Computed values

Within rev-vdW-DF2, surface-bound atomic fluorine on copper (100) (1.7 F/nm², most stable site) (remark: has an imaginary mode, so a lower structure may lie near) is found to have an imaginary vibrational frequency of F in the fixed host (lowest of three modes) of 115 cm⁻¹, a vibrational frequency of F in the fixed host (middle of three modes) of 242 cm⁻¹ and a vibrational frequency of F in the fixed host (highest of three modes) of 346 cm⁻¹.